TaOF3 [P42/mnm] by r²SCAN+rVV10 → E_form -3.37 eV per atom
Ba2CuZn3Ge4 [P-4m2] by r²SCAN → E_form -0.39 eV per atom
Ag8Zn3Ga2 [C2/m] by r²SCAN → E_form 0.04 eV per atom
chalcopyrite CdSiSb2 by r²SCAN+rVV10 → E_form 0.04 eV per atom
MnSe2Br [C2/m] by r²SCAN+rVV10 → E_form -0.62 eV per atom
La5Cu6O4S7 [Imma] by r²SCAN → E_form -1.98 eV per atom
Li2ScUS4 [P2/m] by r²SCAN → E_form -1.86 eV per atom
YScIrAg [F-43m] by r²SCAN → E_form -0.63 eV per atom
Cr2Te2BrCl [Pmm2] by r²SCAN+rVV10 → E_form -0.81 eV per atom
TlBr5 [Cm] by r²SCAN+rVV10 → E_form -0.30 eV per atom
CsLiMnCl6 [P312] by r²SCAN+U+rVV10 → E_form -1.52 eV per atom
HfZrCo [Ima2] by r²SCAN → E_form -0.18 eV per atom
LiSrAlSb2 [P3m1] by r²SCAN+rVV10 → E_form -0.76 eV per atom
Ba2CaSb2 [Ibam] by r²SCAN+rVV10 → E_form -1.26 eV per atom
CaPtSn3 [I4mm] by r²SCAN → E_form -0.54 eV per atom
TiCoRuSi [F-43m] by r²SCAN → E_form -0.74 eV per atom